Computed values

crystal & space group & theory & result \\
\hline
Ga$_{3}$PtMg$_{3}$ & C2/m, No. 12 & DFT (r2SCAN) & C46 3.3 GPa \\
Ni$_{9}$CrV$_{2}$ & P4/mmm, No. 123 & DFT (r2SCAN) & ħω_p 2.67 eV; √⟨v_F²⟩ 2.54 ×10⁵ m/s; product of resistivity and mean free path 22.4 ×10⁻¹⁶ Ω m²; ω$_{p}$,min 2.09 eV; maximum Drude plasma frequency 2.91 eV; electrical resistivity times electron mean free path (ρ·λ) for transport along the best axis 18.6 ×10⁻¹⁶ Ω m² \\